DFT results

We ran r2SCAN on Mn₄TaZr [#160] and found that its D(EF) is 0.63 per eV per atom.
We ran r2SCAN on In₆HfMg₅ [#71] and found that its D(EF) is 0.40 per eV per atom.
We ran r2SCAN on Ga₂ZrMg [#123] and found that its D(EF) is 0.27 per eV per atom.
When Sn₃CuBa₂ [#69] is calculated with r2SCAN, the D(EF) is 0.20 per eV per atom.
We ran r2SCAN on Cu₃NiAm₄ [#6] and found that its D(EF) is 0.78 per eV per atom.
When ZnIr₄Y₂Ge₃ [#115] is calculated with r2SCAN, the D(EF) is 0.57 per eV per atom.
We ran r2SCAN on TaHfCN [#160] and found that its D(EF) is 0.29 per eV per atom.
We ran r2SCAN on Al₂Mn [#227] and found that its D(EF) is 0.43 per eV per atom.
We ran r2SCAN on Al₂Au₅Cu₂ [#1] and found that its D(EF) is 0.27 per eV per atom.
When Pt₄PdLa [#216] is calculated with r2SCAN, the D(EF) is 0.39 per eV per atom.
We ran r2SCAN on Ag₆Y₂Ca [#191] and found that its D(EF) is 0.59 per eV per atom.
We ran r2SCAN on MnRu3Al2 [Cmmm] and found that its D(EF) is 0.51 per eV per atom.
When PbCa [#123] is calculated with r2SCAN, the D(EF) is 0.33 per eV per atom.
We ran r2SCAN on Sn₂Ga₂Y₅ [#64] and found that its D(EF) is 0.49 per eV per atom.
When La6RhSe3S2 [C2/m] is calculated with r2SCAN+rVV10, the D(EF) is 0.55 per eV per atom.
When In₅Y₄ [#193] is calculated with r2SCAN, the D(EF) is 0.66 per eV per atom.
When Pd₃Zr₂ [#63] is calculated with r2SCAN, the D(EF) is 0.56 per eV per atom.
When ScNiAs [Pnma] is calculated with r2SCAN, the D(EF) is 0.049 per eV per atom.
We ran r2SCAN on MgTiPt14 [P4/mmm] and found that its D(EF) is 1.05 per eV per atom.
When Zr₄Hf₄Sc [#139] is calculated with r2SCAN, the D(EF) is 1.39 per eV per atom.
We ran r2SCAN on AuAg₃Pd₄ [#139] and found that its D(EF) is 0.42 per eV per atom.
We ran r2SCAN on IrZn7 [Fm-3m] and found that its D(EF) is 0.37 per eV per atom.
When Mg2Ag5Zn5 [C2/m] is calculated with r2SCAN, the D(EF) is 0.23 per eV per atom.
When Sc4FeSb [C2/c] is calculated with r2SCAN, the D(EF) is 0.56 per eV per atom.